Calculated properties

Calculations on Li3Ag2Cl6 (C2/m, No. 12) with HSE06 hybrid DFT yield a computed gap of one spin of 5.21 eV.